First-principles data

Crystal	Space group	Case	Theory	Remark	Distance between F and its nearest neighbor Cu in the 0 charge state [Å]	Distance between F and its nearest neighbor Cu in the -1 charge state [Å]
copper(I) oxide (Cu2O)	Pn-3m	F_i defect	DD-RSH-CAM	this charge state isn't settled	1.86	2.07